Ca3Cu4Si2 (space group C2/m) by DFT (r2SCAN) => near-Fermi-level density of states (DOS, window half-width ≈ 0.4 eV) 0.417 states/eV per atom
Sn4S3Se2Te3 (space group P3m1), neutral Sn vacancy (site 2 of 4), 36-atom cell, from the pure elements by HSE06+D3(BJ) (remark: doubtful: it includes the strain energy of another functional's geometry) => defect formation energy 0.5 eV
VW2Si6 (space group I4/mmm) by PET-MAD-S 1.6 (machine-learned potential) => lowest zone-center optical phonon frequency (negative if imaginary) 117.7 1/cm
Ta2CuCo3Al3 (space group Amm2) by DFT (r2SCAN) => Ta–neighbour distance averaged over the 13 closest atoms 2.754 Å
KTlCl2 (space group Fm-3m) by DFT (PBEsol) => low-frequency dielectric constant 22
Pd3AgCuAu3In4 (space group P3m1) by DFT (r2SCAN) => near-Fermi-level density of states (DOS, window half-width ≈ 0.4 eV) 0.310 states/eV per atom
NbPd2 (space group Immm), (010) surface, 7.8 Å film by DFT (r2SCAN) => work function φ 4.4 eV
K2PdF6 (potassium hexafluoropalladate(IV)) (space group P-3m1), point defect V_F (q = 0), 27-atom supercell, referenced to the pure elements by SevenNet-l3i5 (machine-learned potential) => defect formation energy 2.3 eV
AuCu6Sn5 (space group P-6m2), neutral Cu interstitial, 36-atom cell, from the pure elements by r2SCAN+SOC (remark: doubtful: it includes the strain energy of another functional's geometry) => defect formation energy -0.8 eV
Ba3Se2Po(10-10) (space group P-3m1), thickness t = 12.3 Å by r2SCAN+D3(BJ)-ATM => specific surface energy 0.9 J m-2
InGaSTe (space group Pm), point defect V_S (q = 0) (next to 1 Ga and 2 In), 32-atom supercell, referenced to the pure elements by PBEsol+D3(BJ) (remark: doubtful: it includes the strain energy of another functional's geometry) => defect formation energy 2.6 eV
cubic calcium metasilicate perovskite (space group Pm-3m), point defect Lu_Ca, sublattice concentration 1/8 by hybrid DFT (HSE06) (remark: doubtful: it includes the strain energy of another functional's geometry) => energy of substitution 2.9 eV
Lu2SnCl2 (space group P-3m1) by optB88-vdW => elastic constant C33 34.03 GPa, elastic constant C44 11.57 GPa, ν (Hill average) 0.323
LaYRhCu(110) (space group F-43m), thickness t = 12.3 Å by OFR2 => work function φ 2.8 eV
VSn2 (space group P6222), (0001) surface, 4.9 Å film by hybrid DFT (HSE06) => net magnetization 1.2 Bohr magnetons per atom
Ga6Al2N3As5 (space group P1), point defect O_N (site 2 of 3), sublattice concentration 1/6 by r2SCAN+D3(BJ) (remark: doubtful) => energy of substitution -1.9 eV
Sc5InAl2 (space group I4/mcm), point defect V_Sc (q = 0) (12-fold site), 32-atom supercell, referenced to the pure elements by r2SCAN+SOC (remark: doubtful: it includes the strain energy of another functional's geometry) => defect formation energy 2.3 eV
Cs2PdH2(001) (space group Pnnm), thickness t = 13.6 Å by DFT (LDA) => ionization energy 3.3 eV
RhZnSb (space group F-43m), Si substituting for Sb, 1 in 8 by rev-vdW-DF2 (remark: doubtful: it includes the strain energy of another functional's geometry) => energy of substitution 0.1 eV
K2CaSn2S4(100) (space group C2/m), thickness t = 19.5 Å by TM => E_vac − E_CBM 2.9 eV
NbMo3Se8 (space group P-6m2), neutral Se vacancy (site 4 of 4), 36-atom cell by r2SCAN+D3(BJ) => mean radial shift ⟨Δr⟩ of the defect's first neighbours (negative if inward) 0.005 Å, largest host-atom relaxation distance 0.099 Å
Sb3AsS6, point defect V_As (q = 0) in a sheet, 40-site supercell by HISS (remark: doubtful) => total magnetic moment per cell 1 μ_B
NiCu2Al(100) (space group I-4m2), thickness t = 7.2 Å by EAM (force field) => specific surface energy 1.5 J m-2
RhAl3S6(11-20) (space group R-3), thickness t = 12.0 Å by hybrid DFT (HSE06) => E_vac − E_CBM 5.4 eV